| Crystal | System | Functional | Remark | Largest displacement of a host atom (in the cell, from all its O atoms together) [Å] | Strain energy of the host lattice (in the cell, from all its O atoms together) [eV] |
|---|---|---|---|---|---|
| the transition state for diffusion of O into the stepped Rh(211) surface | the most weakly bound atom of an adsorbed layer of 9.9 O atoms/nm² (7 per cell), with the others left on the surface, between its most stable site up to 2.15 Å deep and that 2.15 to 4.3 Å deep | rev-vdW-DF2 | a whole plane shifted sideways, so it may depend on the slab's size | 0.95 | 4.42 |